Simulation summary

YTi2Fe3 (P4/mmm, tetragonal); PBEsol; DOS within ~0.2 eV of EF: 0.806 states/eV per atom; Hill shear modulus: 64.21 GPa; E_VRH: 169.8 GPa; single-crystal elastic constant C11: 301.1 GPa; single-crystal elastic constant C12: 82.44 GPa; single-crystal elastic constant C13: 95.19 GPa